zinc ruthenium boride ZnRu2B2 (#127) by MACE-MPA-0 (machine-learned potential) => ΔH<sub>f</sub> -0.19 eV atom⁻¹
Na3AlP2 (Ibam) by r²SCAN+SOC => ΔH<sub>f</sub> -0.65 eV atom⁻¹
monoclinic P<sub>4</sub>SeTe<sub>5</sub> (C2/m) by DFT-r2SCAN => ΔH<sub>f</sub> 0.21 eV atom⁻¹
hexagonal Ga<sub>3</sub>ZnSr<sub>3</sub>Si<sub>2</sub> (P-62m) by DFT-r2SCAN => ΔH<sub>f</sub> -0.36 eV atom⁻¹
Bi3SbSe3Te3 (R3m) by PET-MAD-S 1.6+D3(BJ) (machine-learned potential) => ΔH<sub>f</sub> -0.34 eV atom⁻¹
monoclinic Sc<sub>8</sub>Se<sub>7</sub>S<sub>5</sub> (C2) by BLYP (remark: doubtful: it includes the strain energy of another functional's geometry) => ΔH<sub>f</sub> -1.95 eV atom⁻¹
rhombohedral PtNaRbH<sub>2</sub> (R3m) by MACE-MPA-0+D3(BJ) (machine-learned potential) => ΔH<sub>f</sub> -0.21 eV atom⁻¹
rhombohedral Zr<sub>3</sub>TeSe<sub>2</sub> (R32) by DFT-r2SCAN => ΔH<sub>f</sub> -1.34 eV atom⁻¹